Computed values

We ran LAK on F on O's site in a stack of monoclinic HfO2(010) between TiN(001) electrodes with 7.5 more O per nm² (N = 9.4×10¹³ cm⁻², m-HfO2 site coordinated to 3 Hf, 10.0 Å from the electrode's outermost plane at interface 1) (remark: one site in one model; not checked against measurements) and found that its formation energy with the electron reservoir at the electrode Fermi level and F2 and O2 molecules as the atomic reservoirs is -0.21 eV.